Simulation summary

[PBEsol] HgCd4S4Te [Imm2, No. 44], (001) biaxial strain, ε = +1%: lowest zone-center optical phonon frequency (negative if imaginary) = 28.18 1/cm
[rigid-ion Morse (force field)] Ca2ZnO3 [P21/m]: lowest zone-center optical phonon frequency (negative if imaginary) = 75.39 1/cm